DFT results

- complex between the products GaFI2 and HF of the gas-phase GaF2I + HI protolysis, multiplicity = 1: PBE0-D3(BJ)//ωB97X-D3(BJ) (remark: not checked against measurements) enthalpy minus the summed enthalpies of the isolated reactants, all at 298 K -79.6 kJ mol⁻¹
- loss of H⁺ and 2 H2O from [Ce(C2H3O2)2(H2O)6]⁺ in water to give [Ce(C2H3O2)2(OH)(H2O)3], ligand, in any protonation state: acetate: r2SCAN-D4/SMD//B3LYP-D4 with 12 explicit outer waters (remark: the same calculation in ωB97M-V/SMD missed its lab check; the method's mean absolute error on like measurements is 2.6 log units; Ce's f orbital was held fixed, which can move it by several kJ/mol) acid dissociation exponent at 25 °C 8.2